Within hybrid DFT (HSE06), a regular Si-Si bond with added F near the interface of nitrided SiO2 on Si(001) (1.2 Å into the Si from interface 1) (remark: one site in one model; shallow levels aren't counted) is found to have a stable charge state at the Si VBM of 1 e and a stable charge state with the Fermi level at the conduction band minimum of Si of -1 e.